Within r2SCAN on HSE06 geometries, a Ti–vacancy defect pair (TiHf–VO) in monoclinic HfO2 (space group P2_1/c, no. 14) (charge -2, spin 1, on the O site with 4 Hf at a mean 2.20 Å, about C1 symmetry, nucleus: Hf with 7 O at 2.08 to 2.27 Å, 3.39 Å from the atom with the most spin) (remark: hardly checked against measurements for such a metal; the isotropic part lacks core polarization) is found to have an isotropic hyperfine coupling constant of ¹⁷⁷Hf of 4.85 MHz and an axial part (A∥ − A_iso)/2 of the ¹⁷⁷Hf hyperfine tensor of -0.13 MHz.